Q: What does r²SCAN give for rhombohedral CsPF6 in No. 148?
A: The centroid of the occupied Cs p-projected density of states is -3.44 eV and the energy separation between the top of the Cs p band and the bottom of the next higher band is 0.00 eV.

Task: estimate the r2SCAN+rVV10 result for CsSrCl3 in R-3.
Answer: centroid of the occupied Cs p-projected density of states -5.65 eV and energy gap from the top of the Cs p band up to the bottom of the Cl p band 4.33 eV

Task: estimate the GGA-PBEsol result for orthorhombic CsBF4 in No. 62.
Answer: centroid of the occupied Cs p-projected density of states -3.50 eV and energy separation between the top of the Cs p band and the bottom of the next higher band 1.25 eV

Q: What does r²SCAN give for orthorhombic CsMgAlF6 in No. 74?
A: The centroid of the occupied Cs p-projected density of states is -4.38 eV and the energy gap from the top of the Cs p band up to the bottom of the F p band is -0.72 eV.

Q: What does r2SCAN+rVV10 give for cubic perovskite CsCaCl3 in Pm-3m?
A: The centroid of the occupied Cs p-projected density of states is -5.86 eV and the energy gap from the top of the Cs p band up to the bottom of the Cl p band is 4.01 eV.

Task: estimate the r2SCAN+rVV10 result for hexagonal CsMgCl3 in No. 194.
Answer: centroid of the occupied Cs p-projected density of states -5.84 eV and energy gap from the top of the Cs p band up to the bottom of the Cl p band 2.85 eV

Task: estimate the r²SCAN result for double perovskite Cs2NaYF6.
Answer: centroid of the occupied Cs p-projected density of states -4.16 eV